InB4Sb5 in Imm2, (100) surface, 3.7 Å film | r2SCAN | surface formation energy 0.63 J/m^2
BaNi2Cu3 in Cmcm, Pd substituting for Ni, 1 in 8 | PBEsol | electronic density of states near the Fermi level (within about 0.4 eV) 0.719 states/eV per atom
titanium disilicide in P3212, trigonal, Ca_Ti, 1/9 substitution | LDA (remark: doubtful: it includes the strain energy of another functional's geometry) | substitution energy 3.37 eV
Fe3Al in P63/mmc, (0001) surface, 10.3 Å film | HSE06 | theoretical energy band gap 0.00 eV [lab value: bulk Fe3Al (Fm-3m): band gap 0 eV (metallic, no gap)]
Ag4CuS2 in R-3m, rhombohedral, (0001) surface plane, 14.2 Å thick film | PBEsol | surface formation energy 0.18 J/m^2
LaPt3Al2 in Cmcm, orthorhombic | PBEsol | electronic density of states near the Fermi level (within about 0.4 eV) 0.454 states/eV per atom
Ba2SH2 in P-3m1, (10-11) surface, 10.2 Å film | TPSS | CBM depth below vacuum 0.73 eV
Ag2HgSiSe3Te in Cm, monoclinic, (010) surface plane, 12.5 Å thick film | HISS+SOC | theoretical Eg (direct) 1.915 eV
YScCu2Ga2 in P-3m1, Ti substituting for Sc, 1 in 6 | PET-OMat-S (machine-learned potential) | substitution energy 0.52 eV
Ag2Nb2Se5S in Amm2, orthorhombic | r2SCAN | ΔEf -0.67 eV atom⁻¹
NbNiAl2 in P4/mmm, tetragonal, Cd_Al, 1/16 substitution | HSE06 | substitution energy 1.54 eV
Rh5Pt7 in C2/m, Al substituting for Pt (next to 6 Pt and 6 Rh), 1 in 21 | r2SCAN+SOC | electronic density of states near the Fermi level (within about 0.4 eV) 1.349 states/eV per atom
Pb2CdS2Se in P1, triclinic | HISS | theoretical Eg (direct) 1.863 eV | hole effective mass (harmonic mean over directions) 0.444 mₑ
ZrGaAl2 in I4/mmm, tetragonal, Zn_Ga, 1/9 substitution | PET-MAD-S 1.6 (machine-learned potential) | substitution energy 0.58 eV
Co2Ni3 in R-3m, (10-11) surface, 8.4 Å film | PBEsol+DMFT | largest long-lived d-shell local moment in the paramagnetic state 1.552 Bohr magnetons | maximum instantaneous local moment of a d shell 1.851 Bohr magnetons | quasiparticle mass renormalization 3.094
ordered TiSi0.75Ge0.25 in P2/m, monoclinic | v2-sregTM | electronic density of states near the Fermi level (within about 0.4 eV) 0.577 states/eV per atom